Computed values

Crystal  Symmetry  Case  Theory  Remark  Result  measured
NdCr3(BO3)4  R32  -  r2SCAN+U  -  V/N 9.9 Å3/atom  -
sudburyite (palladium monoantimonide)  -  -  r2SCAN, from the Fermi surface  -  mean plasma frequency 6.91 eV  -
monoclinic Sr3CaTi4O12  #5  -  Meep, on r2SCAN with the gap of HSE06  -  zone efficiency of a planar lens at 633 nm 44.2 %  -
orthorhombic Y2Co3Al9  #63  -  DFT-r2SCAN  -  r2SCAN square-wire resistivity ρ (w = 8 nm, T = 300 K, any SOC correction included) 45.2 uOhm cm; Drude relaxation time at 300 K (r2SCAN, with any spin-orbit correction) 16.5 fs; Ziman resistivity ρ_e-ph at T = 77 K (r²SCAN plus SOC correction, if any) 3.72 uOhm cm; plasma frequency ω_p (r²SCAN, with any spin-orbit correction) 2.89 eV; temperature coefficient of the phonon-limited resistivity at 300 K (r2SCAN, with any spin-orbit correction) 0.395 % per K; r2SCAN electrical resistivity anisotropy ratio (max/min, including any SOC correction) 2.79  -
orthorhombic CaYO(BO3)  #62  -  DFT-r2SCAN  -  maximum acousto-optic figure of merit M_2 for longitudinal waves 0.87 10⁻¹⁵ s³/kg; maximum n⁷p²/(ρv) for Brillouin scattering 75.1 10⁻⁹ m² s/kg; pressure coefficient of the mean refractive index 2.82 10⁻³ per GPa; maximum stress-optic constant C 5.87 per TPa  -
orthorhombic TaSe5  #63  -  r2SCAN+D4, from the Fermi surface  -  mean plasma frequency 3.50 eV  -
orthorhombic gallium iron oxide  #33  -  r2SCAN+U, for one domain at 0 K  -  magnitude of d_33 along [001] 3.9 pC/N  -
cubic Ag2Si  #225  -  DFT-r2SCAN  -  Fermi velocity (RMS average) 11.47 10⁵ m/s; plasma energy along the a direction 8.40 eV; ω_p (E ∥ b) 8.40 eV; plasma frequency for light polarized along c 8.40 eV  -
monoclinic BaSc2Si3O10  #11  -  DFT-r2SCAN  -  bulk modulus K 118 GPa  -
orthorhombic CaAuIn2 (170)  #63  -  r2SCAN+rVV10  -  specific surface energy 0.97 J m-2  -
cubic PMW (Pb2MgWO6)  #225  -  DFT-r2SCAN  -  mass per unit volume 9.42 g/cm^3; energy above the convex hull of competing phases 16 meV/atom; cohesive energy 5.32 eV per atom  Pb2MgWO6 (C2221): density = 9190 kg/m³
monoclinic CaCrF5  #15  temperature: 300  Boltzmann equation in r2SCAN+U  without scattering by spins  average lattice thermal conductivity at 300 K (r2SCAN+U) 2.82 W/mK; lowest directional κ_L at 300 K (r2SCAN+U, phonon BTE) 1.88 W/mK; κ_lat anisotropy ratio (max/min) at 300 K from BTE calculations using r2SCAN with a Hubbard U correction 1.86  -
CuAl3P2Se2  P-4m2  -  DFT-r2SCAN  -  E_f -0.74 eV per atom  -
BaTeS3  Pnma  -  derived from AMSET without the carriers' screening of phonons (r2SCAN's bands fitted to HSE06's, with spin-orbit coupling), and from the phonons' Boltzmann equation (r2SCAN+rVV10)  -  p-type zT_max at 900 K with κ_lat extrapolated from 300 K 0.77  -
orthorhombic W2FeB2  #71  -  DFT-r2SCAN  the magnetic order is undecided  largest local moment 1.61 Bohr magnetons; net magnetization 0.00 T; abs((N_↑ − N_↓)/(N_↑ + N_↓)) at E_F 0.00 %; energetic preference for ferromagnetism over the lowest-lying alternative ordering -2 meV per magnetic atom  -
tetragonal NaAgGa6 (102)  #123  -  DFT-r2SCAN  -  specific surface energy 0.73 J m-2  -